Calculated properties

At the HSE06 on r²SCAN+rVV10 geometries level, a (111) superlattice of perovskite BaTiO3 and BaZrO3 (3 and 1 cation planes in turn, stress-free) (remark: not checked against measurements) shows a relative energy ΔE referenced to 0.75 perovskite BaTiO₃ and 0.25 perovskite BaZrO₃ of 24.1 meV per formula unit.